the gas-phase ligand exchange IrF6 + BH3 → IrHF5 + BH2F was studied in CCSD(T)//ωB97X-D3(BJ) (remark: not checked against measurements; strong spin-orbit coupling is left out), where its Δ_rH(298 K) equals -168.3 kJ/mol. the gas-phase oxidative addition RhCl(CO) + CH3CH2I → Rh(C2H5)ClI(CO) was studied in PW6B95-D3(BJ)//ωB97X-D3(BJ) (remark: the same calculation in ωB97M-V missed its lab check on transition metals' reaction enthalpies), where its Δ_rH(298 K) equals -162.7 kJ/mol. Within CCSD(T)//PBE0-D3(BJ), the gas-phase reaction BCl2(NMe2) → BHCl2 + MeN=CH2 (remark: not checked against measurements) is found to have a ΔH_rxn at 298 K of 226.3 kJ/mol. the gas-phase protolysis SiH(CH3)3 + HCOOH → Si(CH3)3(OCHO) + H2 was studied in CCSD(T)//ωB97X-D3(BJ), where its Δ_rH(298 K) equals -98.2 kJ/mol. Within PBE0-D3(BJ)//ωB97X-D3(BJ), the gas-phase reaction WF6 + cyclo[OSiH2OSiH2OSiH2] → W(OSiH2OSiH2OSiH2F)F5 (second reactant: a molecular model of a siloxane ring of three Si; surface modeled: silica) (remark: not checked against measurements) is found to have a Δ_rH(298 K) of -69.0 kJ/mol. Within r2SCAN-D4//ωB97X-D3(BJ), the abstraction reaction TaI5 + H → TaI4 + HI in the gas phase (remark: the same calculation in ωB97M-V missed its lab check on transition metals' reaction enthalpies; strong spin-orbit coupling is left out) is found to have a Δ_rH(298 K) of -113.1 kJ/mol. the gas-phase reaction CoCl2 + NH3 → CoCl(NH2) + HCl was studied in PBE0-D3(BJ) (remark: not checked against measurements), where its ΔH_rxn at 298 K equals 100.8 kJ/mol and its reaction entropy ΔS_r (298 K, 1 bar) equals 14 J/(mol K). the gas-phase reaction SiHMe(OEt)2 + NH3 → SiMe(NH2)(OEt)2 + H2 was studied in ωB97M(2)//PBE0-D3(BJ), where its ΔH_rxn at 298 K equals -60.6 kJ/mol.